Simulation summary

## AgAu4Pt in Cmc2_1, (010) surface plane, 14.8 Å thin film
PBEsol results
remark: doubtful: this method may have relaxed the cell to another structure than the given one
surface energy: 1.2 J/m2

## Sn2Pb3STe4 in R3m, (11-20) surface plane, 8.9 Å thin film
LDA results
ionization energy: 4.8 eV